DFT results

1. a Si vacancy near the interface of pseudomorphic Si on Si0.75Ge0.25(001), 2.0 Å into the Si from interface 1, at a site bonded to 4 Si: HSE06 (remark: one site in one model; one charge is only metastable; a nearby site is lower; a lower state of another sort isn't counted; this method missed its lab check) vertical level above valence band of Si0.75Ge0.25 (charge +2 to +1) -0.04 eV, relaxation energy after the vertical transition (charge +2 to +1) 0.16 eV, mass-weighted displacement ΔQ between the charge states (+2/+1) 4.8 amu^½ Å
2. vacant Ge site near the interface between a SiO$_2$ layer and the underlying Si$_{0.75}$Ge$_{0.25}$(110) held at the in-plane lattice constant of Si, 8.7 Å into the Si0.75Ge0.25 from interface 1, at a site bonded to 2 Ge + 2 Si: HSE06 (remark: one site in one model; one charge is only metastable; this method missed its lab check) vertical level above valence band of Si0.75Ge0.25 (charge +2 to +1) -0.16 eV, relaxation energy after the vertical transition (charge +2 to +1) 0.16 eV, vertical level above valence band of Si0.75Ge0.25 (charge +1 to +2) -0.49 eV, relaxation energy after the vertical transition (charge +1 to +2) 0.17 eV, mass-weighted displacement ΔQ between the charge states (+2/+1) 5.1 amu^½ Å